{"compound": "polar Pca2₁ Hf0.5Zr0.5O2 with cation-site fractions of 6.25% Ba and 6.25% W", "system": "mechanically free, single Hf14Zr14Ba2W2O64 SQS, monodomain, long axis as 1, polarization as 3, sign of P taken from the fluorite reference", "method": "HSE06", "remark": "not checked against measurements", "C11 [GPa]": 179, "C22 [GPa]": 306, "C33 [GPa]": 332, "C23 [GPa]": 105, "C13 [GPa]": 51, "C12 [GPa]": 63}
{"compound": "polar Pca2₁ HfO2 with cation-site fractions of 6.25% Sr and 12.5% Ta", "system": "mechanically free, single Hf26Ta4Sr2O64 SQS, monodomain, long axis as 1, polarization as 3, sign of P taken from the fluorite reference", "method": "HSE06", "remark": "not checked against measurements", "C11 [GPa]": 286, "C22 [GPa]": 387, "C33 [GPa]": 391, "C23 [GPa]": 127, "C13 [GPa]": 83, "C12 [GPa]": 113}
{"compound": "polar Pca2₁ HfO2 with cation-site fractions of 3.12% Sc and 3.12% P", "system": "mechanically free, single Hf30ScPO64 SQS, monodomain, long axis as 1, polarization as 3, sign of P taken from the fluorite reference", "method": "LDA", "remark": "not checked against measurements", "C11 [GPa]": 386, "C22 [GPa]": 382, "C33 [GPa]": 378, "C23 [GPa]": 137, "C13 [GPa]": 127, "C12 [GPa]": 153}
{"compound": "polar orthorhombic HfO2 (space group Pca2_1) with 12.5% of the cations replaced by V and 6.25% of the anions replaced by N", "system": "mechanically free, single Hf28V4O60N4 SQS, monodomain, long axis as 1, polarization as 3, sign of P taken from the fluorite reference", "method": "r²SCAN+rVV10", "remark": "not checked against measurements", "C11 [GPa]": 263, "C22 [GPa]": 384, "C33 [GPa]": 369, "C23 [GPa]": 134, "C13 [GPa]": 74, "C12 [GPa]": 116}